DFT results

| formula | theory | remark | bond cleavage energy at 0 K [eV] |
|---|---|---|---|
| BiI2 → BiI + I (gas phase) | ωB97M-V//ωB97X-D3(BJ) | not checked against measurements | 1.62 |